r²SCAN+rVV10 gives Zr-doped polar orthorhombic HfO2 (Pca2₁) with Zr on 25% of cation sites (unstressed, disorder represented by a single Hf24Zr8O64 quasirandom cell) an effective coordination number of Zr of 6.8, an average bond length of Zr of 2.144 Å, an effective coordination number of Hf of 6.8, an average bond length of Hf of 2.133 Å, an effective coordination number of O of 3.4 and an average bond length of O of 2.134 Å.
transition-state theory on r²SCAN+rVV10 gives the reaction [C4H10O3P]H* + Hf(MeCp)2Me(OMe) → [C4H10O3P]Hf(MeCp)2(OMe)* + CH4 (Hf(MeCp)2Me(OMe) = methoxo(methyl)bis(methylcyclopentadienyl)hafnium) at a full inhibitor layer of butylphosphonic acid (bound by BuPO3H2 → PC4H10O3* + ½ H2; 5.4 per nm²), less one molecule per cell, on bare W(110) (1.48 nm² cell, gas at 10 Pa) (remark: not checked against measurements; the reference layer relaxed to a lower form; with estimated vibrations) an Ea(from adsorbed state, 250 °C) in the Arrhenius rate law of 1.43 eV, a log10(A / s⁻¹) for the reaction from the adsorbed state at 250 °C of 9.7, a log10 k_fwd (k_fwd in s⁻¹, adsorbed reactant) at 250 °C of -4.0 and a log10 of the reaction probability at 250 °C of -17.7.
PBE0-D3(BJ)/SMD//B3LYP-D4 predicts that the aqueous cleavage of the Si-O bond of Si(CH2NH2)(OH)2-OSiH3 (a cluster model of a low-k film or a silane's monolayer) by water (helped by H3PO4) (microsolvated by 3 extra waters, 1 mol/L etchant, associative route, not the most favorable path found) (remark: this method missed its lab check) has a Gibbs energy of activation at 25 °C taken as the largest increase from the reactants or any preceding minimum of 64.3 kJ mol⁻¹.
RPBE on r²SCAN geometries predicts that the midpoint of the slip by 1/2[1-11] on (110) in a random bcc W0.75Re0.25 alloy (without segregation) (remark: not checked against measurements) has a γ_GSF of 1283 mJ/m².
r²SCAN+rVV10 gives SnCl4 on mono-H-terminated Si(100)-(2×1), both dimer atoms carrying one H each (not dissociated, surface concentration 0.85E14 cm-2) (remark: at best metastable, as a reacted form is lower in r2SCAN+rVV10) a substrate deformation energy E_def,sub of 0.02 eV, a ΔE_def of the adsorbate of 0.01 eV, an interaction energy of the deformed adsorbate and surface of -0.41 eV, a change in nonlocal dispersion energy on adsorption of -0.33 eV, a change in zero-point energy upon adsorption of 0.01 eV and a highest normal-mode wavenumber of the adsorbate in the harmonic approximation of 394 1/cm.
HSE06 on r²SCAN geometries predicts that an H atom (neighbours Ga at 1.52 Å (which has 4 O); nearest O at 2.35 and 2.52 Å) at an O vacancy holding one H (charge 0; as H on metal; the missing O was bonded to 3 Ga; nearest metals Ga at 1.8 Å, Ga at 1.8 Å, Ga at 2.5 Å, Ga at 3.1 Å and Ga at 3.4 Å) in amorphous-phase Ga2O3 (remark: not checked against measurements; a learned potential made the glass; this form is never the stable one in HSE06) has a ¹H a_iso of 24.9 MHz, an A_min(¹H) (hyperfine principal value of smallest magnitude) of 22.5 MHz, a ¹H HFCC (intermediate-magnitude principal component) of 23.5 MHz and a principal value of A(¹H) with the largest magnitude of 28.7 MHz.
HSE06 hybrid DFT gives an O vacancy in amorphous InGaZnO4 of low density (4.75 g/cm³) (168-atom sample no. 7) (remark: a learned potential made the glass; not checked against measurements) an Em (long-range, from the deepest site), q = +2 of 1.64 eV.
HSE06 on r²SCAN+rVV10 geometries gives C_N at the 180° (21-30) domain wall in wurtzite AlN (IDB* wall with one kink per 2.5 unit cells, moving by kink propagation, q = -1, wall area per defect 123 Å²) (remark: not checked against measurements; uncorrected for its images' field, which can attract the wall) an energy of attraction between the defect and the domain wall (negative if they repel) of 0.012 eV and a defect energy offset between the two domains, magnitude of 0.000 eV.
r²SCAN-D4//ωB97X-D3(BJ) predicts that the gas-phase ion-pair formation e⁻ + SiHFBr → SiHBr⁺ + F⁻ + e⁻ (remark: not checked against measurements) has a thermodynamic threshold (T = 0 K) of 10.82 eV.
HSE06//r²SCAN+rVV10 gives Si0.5Ge0.5(100)-(2×1), with one H on each dimer atom, after replacing 3.3 H per nm² by Br (1.23 nm² cell) (remark: one random arrangement of the alloy; r2SCAN+rVV10 missed its lab check on level shifts) a change in the vacuum level from the unmodified surface, with potentials aligned deep in the slab of 0.64 eV.
ωB97M-V//ωB97X-D3(BJ) gives the gas-phase dissociation HfF3(NH3)⁻ → HfF2(NH3)⁻ (as loosely held pieces) + F (remark: not checked against measurements) a ΔE of dissociation at 0 K of 7.13 eV.
r2SCAN meta-GGA gives SiC (polytype 3C, space group F-43m, dopant In, C-site dopant occupancy 6.25%, concentration 3.0×10²¹ cm⁻³) (periodically repeated neutral dopants, lattice constants fixed at the undoped r2SCAN values, no SOC) (remark: not checked against measurements) a band velocity relative to the undoped band's (corrected for the array's band folding, valence band, at the level that one hole per dopant would reach) of 0.99, an unfolded VB spectral weight retention at the one-hole-per-dopant level of 55 %, a share of the band on In (valence band, at the level that one hole per dopant would reach) of 0.7 % and a share of the band on the replaced atom before doping (valence band, at the level that one hole per dopant would reach) of 4.5 %.
scalar-relativistic LDA gives an isolated neutral Na–Y atom pair (lowest-energy state found, with respect to the isolated atoms) (remark: not checked against measurements) a pair interaction energy at an interatomic distance of 1.1 Å of 55.76 eV, a pair interaction energy at an interatomic distance of 1.2 Å of 38.74 eV, a pair interaction energy at an interatomic distance of 1.3 Å of 26.96 eV, a pair interaction energy at an interatomic distance of 1.4 Å of 18.84 eV, a pair interaction energy at an interatomic distance of 1.5 Å of 12.99 eV and a pair interaction energy at an interatomic distance of 1.6 Å of 8.906 eV.
r2SCAN meta-GGA predicts that a Zn atom (bonded to 5 O; to 4 O without the defect; 2.61 Å from the defect) at interstitial H (charge -1; as a hydroxyl; nearest metals Ga at 2.4 Å, Zn at 2.6 Å, In at 2.9 Å, Zn at 3.0 Å and Zn at 3.0 Å) in amorphous mixed oxide of indium, gallium and zinc in the atomic proportions 1:3:2 (remark: such values missed their lab check; a learned potential made the glass; metals trap two of the electrons, and in HSE06 such forms are almost never as stable as charge +1; includes a lasting rearrangement of the glass; the sign means little, as η is near 1) has a ⁶⁷Zn NQCC (C_Q) of 12.0 MHz and an electric-field-gradient (EFG) asymmetry η of 0.96.
r²SCAN-D4//ωB97X-D3(BJ) predicts that the gas-phase dissociative electron attachment e⁻ + IrF4 → IrF3⁻ + F (remark: not checked against measurements; a ground state's spin is unsure) has a thermodynamic threshold (T = 0 K) of 1.51 eV.
r2SCAN meta-GGA predicts that an O atom (bonded to 3 Zn; to 4 Zn without the defect; 2.11 Å from the defect) at interstitial H (charge -1; as H on metal; nearest metals Ga at 1.5 Å, Zn at 2.2 Å, Zn at 2.3 Å, Zn at 2.9 Å and Zn at 3.4 Å) in amorphous Ga-Zn oxide (Ga:Zn = 1:2) (remark: such values missed their lab check; a learned potential made the glass; usually not the lowest form at this charge) has a ¹⁷O quadrupolar coupling constant C_Q of 4.11 MHz and an electric-field-gradient (EFG) asymmetry η of 0.32.